[PBEsol] Sc2Ru3Co (R-3m, rhombohedral), +1% uniaxial strain along [0001]: calculated band gap = 0.00 eV
[LDA+SOC] NbW2Co4 (I4mm): calculated band gap = 0.00 eV
[GLLB-SC] Ca2B2SiO7 (P-42_1m, tetragonal): calculated band gap = 9.83 eV
[PBEsol+DMFT] Cd2Mn2SSe3 (P1), +2.4% uniaxial strain along [001]: calculated band gap = 1.63 eV
[HSE06] Hf2BiSb3 (Fmm2, orthorhombic): calculated band gap = 0.00 eV
[HSE06] SnPb2STe2 (C2/c, monoclinic): calculated band gap = 0.48 eV
[HSE06] BiNi8CuSn2 (P3m1, trigonal): calculated band gap = 0.00 eV
[HSE06] K2VCl5Br (I4mm, tetragonal): calculated band gap = 0.00 eV
[LDA] MgCu2SiSSe3 (Cm, monoclinic), +0.8% biaxial strain in the (001) plane: calculated band gap = 0.83 eV
[HSE06] ordered Ba0.5Ca0.5Pb2 (Pnma, orthorhombic), +4.5% biaxial strain in the (010) plane: calculated band gap = 0.00 eV
[HSE06] CrB3 (R-3m, rhombohedral), on the lattice of WB3: calculated band gap = 0.00 eV
[HSE12s] RhPd4Zn5 (P4/mmm, tetragonal): calculated band gap = 0.00 eV